Simulation summary

amorphous InGaZnO4 of low density (4.75 g/cm³), Ga atom (bonded to 4 O; 3.85 Å from the defect) at an O vacancy holding one H (charge +1; as H on metal; the missing O was bonded to 2 In and 1 Ga; nearest metals Ga at 1.8 Å, In at 2.3 Å, In at 2.4 Å, Ga at 3.3 Å and Zn at 3.4 Å); r2SCAN meta-GGA (remark: such values missed their lab check; a learned potential made the glass); NQCC C_Q for Ga-71 24.2 MHz; quadrupolar asymmetry 0.56